Compound  Symmetry  System  Method  Remark  Energy of substitution [eV]
L12 LaTl3  Pm-3m  thallium-site mercury, 1 in every 24 substituted  vdW-DF-cx  doubtful: it includes the strain energy of another functional's geometry  -0.24
Ge3Si3N8  Pm  Al substituting for Ge (site 3 of 3), 1 in 6  DFT-PBE  -  -1.20
Na2HCl  C2/m  Se substituting for Cl, under +0.5% of biaxial strain in the (10-10) plane ({211} on the underlying cubic axes), 1 in 9  MACE-MPA-0 (machine-learned potential)  -  1.65
In6P3SbAs2  P31m  O substituting for P, 1 in 9  DFT-r2SCAN  doubtful: it includes the strain energy of another functional's geometry  -0.56
trigonal In4Ga3AlN8  P3m1  indium-site tin (site 2 of 4), 1 in every 12 substituted  DFT (LDA)  doubtful: it includes the strain energy of another functional's geometry  0.38
trigonal TaSn2Se6  P-3m1  tin-site antimony, 1 in every 8 substituted  PBE+D3(BJ)  -  0.74
cubic Li2Sr  Fd-3m  strontium-site lanthanum, 1 in every 16 substituted  DFT (LDA)  doubtful: it includes the strain energy of another functional's geometry  0.57
MgAl3  Cmmm  Zn substituting for Al (next to 8 Al and 4 Mg), 1 in 24  DFT-PBE  doubtful: it includes the strain energy of another functional's geometry  0.04
W2Mo2Se3Te5  Pm  As substituting for Te (site 3 of 5), 1 in 10  DFT-PBE  doubtful: it includes the strain energy of another functional's geometry  0.47
β-quartz BeF2  -  beryllium-site antimony, 1 in every 9 substituted  DFT-PBEsol  doubtful  5.46
trigonal In3NAsSb  P3m1  arsenic-site silicon, 1 in every 4 substituted  DFT (LDA)  doubtful: it includes the strain energy of another functional's geometry  1.13
trigonal NbSi2  P3112  niobium-site tantalum, 1 in every 9 substituted  PET-OMat-S (machine-learned potential)  -  0.19
trigonal ScAgP2S6  P-31c  scandium-site calcium, 1 in every 4 substituted  MACE-MPA-0+D3(BJ) (machine-learned potential)  -  0.73
anticotunnite Na2S  -  sodium-site calcium (3-fold site), 1 in every 16 substituted  DFT-PBEsol  -  -0.02
In2AsSb  P4mm  Ge substituting for As (site 1 of 4), 1 in 8  DFT-PBE  -  0.28
rhombohedral In4Al4P4Sb3As  R3m  indium-site magnesium (next to 3 P and 1 Sb), 1 in every 8 substituted  PET-OMat-S (machine-learned potential)  -  -0.23
SiGe  P-6m2  Sb substituting for Si (next to 4 Si), 1 in 16  PET-OMat-S (machine-learned potential)  -  0.76
famatinite (Cu3SbS4)  -  antimony-site arsenic, 1 in every 4 substituted  DFT-PBEsol  -  0.21
monoclinic HfAl3  C2/m  aluminum-site zinc (site 1 of 3), 1 in every 24 substituted  DFT (LDA)  doubtful: it includes the strain energy of another functional's geometry  0.11
rhombohedral CuInSSe  R3m  indium-site lead, 1 in every 7 substituted  DFT-PBE  -  0.74
tetragonal AlGaAs2  I-4m2  arsenic-site selenium (next to 2 Al and 2 Ga), 1 in every 16 substituted  DFT-PBEsol  doubtful  0.24
monoclinic Al3InGa2P3As3  Cm  phosphorus-site tin (site 1 of 2), 1 in every 9 substituted  PET-OMAD-S+D3(BJ) (machine-learned potential)  -  1.88
rhombohedral Al2PAs  R3m  arsenic-site selenium, 1 in every 13 substituted  MACE-MPA-0+D3(BJ) (machine-learned potential)  -  -0.70
hexagonal MoSeTe  P-6m2  selenium-site arsenic, 1 in every 8 substituted  DFT (LDA)  doubtful: it includes the strain energy of another functional's geometry  1.15
ZnTe  F-43m  Sb substituting for Te, 1 in 16  PBE+D3(BJ)  doubtful: it includes the strain energy of another functional's geometry  1.44
tetragonal NaZnSb  P4/nmm  zinc-site silver, 1 in every 8 substituted  DFT-r2SCAN  -  0.21
rhombohedral Ge3Si  R3m  germanium-site phosphorus (next to 1 Ge and 3 Si), 1 in every 21 substituted  DFT-r2SCAN  doubtful  0.67
trigonal Ga4TeSeS2  P3m1  selenium-site bismuth, 1 in every 4 substituted  optB88-vdW  doubtful: it includes the strain energy of another functional's geometry  2.20
tetragonal Si3Ge  P-4m2  silicon-site bismuth (next to 2 Ge and 2 Si), 1 in every 24 substituted  PET-OMAD-S (machine-learned potential)  doubtful: the cell isn't fully relaxed  1.35
triclinic CdHg5Te6  P1  mercury-site bismuth (site 2 of 5), 1 in every 10 substituted  DFT-PBEsol  -  0.43
rhombohedral CoPtSi4  R-3m  cobalt-site nickel, 1 in every 4 substituted  MACE-MPA-0 (machine-learned potential)  -  0.51
t-ZrO2  -  zirconium-site niobium, 1 in every 8 substituted  DFT-PBE  -  3.28